DD-PBE0 on HSE06 geometries run on AlN, H_i–C_N complex, charge -1, spin 1/2, about Cs symmetry, nucleus: Al with 1 H at 1.80 Å, 3 N at 1.92 Å and 1 C at 1.96 Å, 1.8 Å from the atom with the most spin (remark: this charge is never the stable one; the isotropic part lacks core polarization) finished: isotropic ²⁷Al HFCC = 12.5 MHz, axial part b of the aluminum-27 hyperfine interaction (A∥ = A_iso + 2b) = 3.05 MHz
LAK on r2SCAN geometries run on amorphous oxide of In and Ga in the atomic ratio 1:2, O atom (neighbours Ga at 1.85 Å (which has 5 O), Ga at 1.93 Å (4 O), In at 2.09 Å (6 O); 3.81 Å from the defect) at interstitial H (charge -1; as H on metal; nearest metals In at 1.8 Å, Ga at 1.9 Å, Ga at 3.2 Å, In at 3.3 Å and Ga at 3.7 Å) (remark: such values missed their lab check; a learned potential made the glass; usually not the lowest form at this charge) finished: electric quadrupole coupling constant C_Q of the O-17 nucleus = 5.64 MHz, η_Q = 0.37